First-principles data

formula, symmetry, functional, result
Ba(OH)2·H2O, Pmc2_1, r2SCAN+rVV10, "rms displacement at 298 K (H, a) 0.183 Å; rms displacement at 298 K (H, b) 0.176 Å; rms displacement at 298 K (H, c) 0.189 Å"
Ba4NdMn3O12, R-3m, r2SCAN+U, "rms displacement at 298 K (O, c) 0.122 Å; rms displacement at 298 K (O, perpendicular to c) 0.110 Å"
orthorhombic Sm2TiO5, -, DFT-r2SCAN, "rms displacement at 298 K (O, a) 0.082 Å; rms displacement at 298 K (O, b) 0.073 Å; rms displacement at 298 K (O, c) 0.085 Å"
MgCoF6, R-3, r2SCAN+U, "rms displacement at 298 K (Mg, c) 0.084 Å; rms displacement at 298 K (Mg, perpendicular to c) 0.087 Å; rms displacement at 298 K (Co, c) 0.070 Å; rms displacement at 298 K (Co, perpendicular to c) 0.074 Å; rms displacement at 298 K (F, c) 0.105 Å; rms displacement at 298 K (F, perpendicular to c) 0.103 Å"
scheelite-type RbIO4, -, DFT-r2SCAN, "rms displacement at 298 K (Rb, c) 0.144 Å; rms displacement at 298 K (Rb, perpendicular to c) 0.151 Å; rms displacement at 298 K (I, c) 0.136 Å; rms displacement at 298 K (I, perpendicular to c) 0.128 Å; rms displacement at 298 K (O, c) 0.167 Å; rms displacement at 298 K (O, perpendicular to c) 0.166 Å"
Cs2NiO2, I4/mmm, r2SCAN+U+rVV10, "rms displacement at 298 K (Cs, c) 0.148 Å; rms displacement at 298 K (Cs, perpendicular to c) 0.144 Å; rms displacement at 298 K (Ni, c) 0.140 Å; rms displacement at 298 K (Ni, perpendicular to c) 0.134 Å; rms displacement at 298 K (O, c) 0.143 Å; rms displacement at 298 K (O, perpendicular to c) 0.170 Å"
Ni(VO)2(PO4)2, P2_1/c, r2SCAN+U, "rms displacement at 298 K (P, a) 0.059 Å; rms displacement at 298 K (P, b) 0.058 Å; rms displacement at 298 K (P, c) 0.066 Å; rms displacement at 298 K (O, a) 0.089 Å; rms displacement at 298 K (O, b) 0.083 Å; rms displacement at 298 K (O, c) 0.091 Å"
AgNiF6, P2_1/c, r2SCAN+U, "rms displacement at 298 K (Ag, a) 0.079 Å; rms displacement at 298 K (Ag, b) 0.077 Å; rms displacement at 298 K (Ag, c) 0.077 Å; rms displacement at 298 K (Ni, a) 0.077 Å; rms displacement at 298 K (Ni, b) 0.074 Å; rms displacement at 298 K (Ni, c) 0.079 Å"
Be2Ge2AsP3, C2, DFT-r2SCAN, "rms displacement at 298 K (As, a) 0.074 Å; rms displacement at 298 K (As, b) 0.073 Å; rms displacement at 298 K (As, c) 0.074 Å; rms displacement at 298 K (P, a) 0.075 Å; rms displacement at 298 K (P, b) 0.074 Å; rms displacement at 298 K (P, c) 0.074 Å"
LaEr3S6, P21/m, DFT-r2SCAN, "rms displacement at 298 K (S, a) 0.086 Å; rms displacement at 298 K (S, b) 0.086 Å; rms displacement at 298 K (S, c) 0.085 Å"
α-Sm2S3, -, DFT-r2SCAN, "rms displacement at 298 K (Sm, a) 0.084 Å; rms displacement at 298 K (Sm, b) 0.073 Å; rms displacement at 298 K (Sm, c) 0.084 Å; rms displacement at 298 K (S, a) 0.085 Å; rms displacement at 298 K (S, b) 0.083 Å; rms displacement at 298 K (S, c) 0.085 Å"
orthorhombic LuCrO3, -, r2SCAN+U, "rms displacement at 298 K (O, a) 0.068 Å; rms displacement at 298 K (O, b) 0.073 Å; rms displacement at 298 K (O, c) 0.070 Å"
Ca2CdP2, Cmc2_1, DFT-r2SCAN, "rms displacement at 298 K (Ca, a) 0.098 Å; rms displacement at 298 K (Ca, b) 0.106 Å; rms displacement at 298 K (Ca, c) 0.112 Å; rms displacement at 298 K (Cd, a) 0.088 Å; rms displacement at 298 K (Cd, b) 0.101 Å; rms displacement at 298 K (Cd, c) 0.108 Å"
Sr2Ga2O5, Pbca, DFT-r2SCAN, "rms displacement at 298 K (O, a) 0.094 Å; rms displacement at 298 K (O, b) 0.091 Å; rms displacement at 298 K (O, c) 0.096 Å"
ZnInCrSe4, Imma, DFT-r2SCAN, "rms displacement at 298 K (Zn, a) 0.103 Å; rms displacement at 298 K (Zn, b) 0.113 Å; rms displacement at 298 K (Zn, c) 0.105 Å; rms displacement at 298 K (In, a) 0.113 Å; rms displacement at 298 K (In, b) 0.099 Å; rms displacement at 298 K (In, c) 0.110 Å"
SrSi2O5, Cmce, DFT-r2SCAN, "rms displacement at 298 K (Sr, a) 0.066 Å; rms displacement at 298 K (Sr, b) 0.070 Å; rms displacement at 298 K (Sr, c) 0.098 Å; rms displacement at 298 K (Si, a) 0.055 Å; rms displacement at 298 K (Si, b) 0.055 Å; rms displacement at 298 K (Si, c) 0.061 Å"
O3-KCrS2, -, DFT-r2SCAN, "rms displacement at 298 K (K, c) 0.109 Å; rms displacement at 298 K (K, perpendicular to c) 0.117 Å; rms displacement at 298 K (Cr, c) 0.081 Å; rms displacement at 298 K (Cr, perpendicular to c) 0.072 Å; rms displacement at 298 K (S, c) 0.084 Å; rms displacement at 298 K (S, perpendicular to c) 0.081 Å"
AgCoPdO4, Imma, r2SCAN+U, "rms displacement at 298 K (Ag, a) 0.102 Å; rms displacement at 298 K (Ag, b) 0.082 Å; rms displacement at 298 K (Ag, c) 0.092 Å; rms displacement at 298 K (Co, a) 0.059 Å; rms displacement at 298 K (Co, b) 0.060 Å; rms displacement at 298 K (Co, c) 0.060 Å"
Cs2HfGe3O9, P63/m, DFT-r2SCAN, "rms displacement at 298 K (O, c) 0.129 Å; rms displacement at 298 K (O, perpendicular to c) 0.112 Å"
SrSn2Cl6·5H2O, C2/c, r2SCAN+rVV10, "rms displacement at 298 K (Cl, a) 0.159 Å; rms displacement at 298 K (Cl, b) 0.165 Å; rms displacement at 298 K (Cl, c) 0.161 Å"
UO2(O2)·4H2O, C2/c, r2SCAN+rVV10, "rms displacement at 298 K (H, a) 0.170 Å; rms displacement at 298 K (H, b) 0.215 Å; rms displacement at 298 K (H, c) 0.182 Å"
CH3KN2O, Pbca, r2SCAN+rVV10, "rms displacement at 298 K (H, a) 0.179 Å; rms displacement at 298 K (H, b) 0.203 Å; rms displacement at 298 K (H, c) 0.183 Å"
AuAlTe2, Ibam, r2SCAN+rVV10, "rms displacement at 298 K (Te, a) 0.118 Å; rms displacement at 298 K (Te, b) 0.132 Å; rms displacement at 298 K (Te, c) 0.123 Å"
AgAuS4, P2/c, DFT-r2SCAN, "rms displacement at 298 K (S, a) 0.105 Å; rms displacement at 298 K (S, b) 0.126 Å; rms displacement at 298 K (S, c) 0.102 Å"
double perovskite Nd2MgTiO6, -, DFT-r2SCAN, "rms displacement at 298 K (Nd, a) 0.071 Å; rms displacement at 298 K (Nd, b) 0.070 Å; rms displacement at 298 K (Nd, c) 0.068 Å; rms displacement at 298 K (Mg, a) 0.067 Å; rms displacement at 298 K (Mg, b) 0.067 Å; rms displacement at 298 K (Mg, c) 0.064 Å"
Ba2MnScTe5, Cmc2_1, r2SCAN+rVV10, "rms displacement at 298 K (Ba, a) 0.103 Å; rms displacement at 298 K (Ba, b) 0.140 Å; rms displacement at 298 K (Ba, c) 0.133 Å; rms displacement at 298 K (Mn, a) 0.135 Å; rms displacement at 298 K (Mn, b) 0.144 Å; rms displacement at 298 K (Mn, c) 0.145 Å"
LaSc3(BO3)4, C2/c, DFT-r2SCAN, "rms displacement at 298 K (La, a) 0.088 Å; rms displacement at 298 K (La, b) 0.085 Å; rms displacement at 298 K (La, c) 0.087 Å; rms displacement at 298 K (Sc, a) 0.071 Å; rms displacement at 298 K (Sc, b) 0.068 Å; rms displacement at 298 K (Sc, c) 0.072 Å"
Eu2PdH4, Pnma, DFT-r2SCAN, "rms displacement at 298 K (Eu, a) 0.100 Å; rms displacement at 298 K (Eu, b) 0.105 Å; rms displacement at 298 K (Eu, c) 0.104 Å; rms displacement at 298 K (Pd, a) 0.102 Å; rms displacement at 298 K (Pd, b) 0.101 Å; rms displacement at 298 K (Pd, c) 0.105 Å"
Cu2ZnSiSe4, I-42m, DFT-r2SCAN, "rms displacement at 298 K (Se, c) 0.093 Å; rms displacement at 298 K (Se, perpendicular to c) 0.095 Å"
KGe2V3O9, P6_3/mmc, r2SCAN+U, "rms displacement at 298 K (O, c) 0.095 Å; rms displacement at 298 K (O, perpendicular to c) 0.109 Å"
Mg2Sn2AsP3, C2, r2SCAN+rVV10, "rms displacement at 298 K (Mg, a) 0.118 Å; rms displacement at 298 K (Mg, b) 0.113 Å; rms displacement at 298 K (Mg, c) 0.115 Å; rms displacement at 298 K (Sn, a) 0.096 Å; rms displacement at 298 K (Sn, b) 0.101 Å; rms displacement at 298 K (Sn, c) 0.101 Å"
MgAl(HPO4)(PO4)·2H2O, P2_1, DFT-r2SCAN, "rms displacement at 298 K (O, a) 0.111 Å; rms displacement at 298 K (O, b) 0.107 Å; rms displacement at 298 K (O, c) 0.113 Å"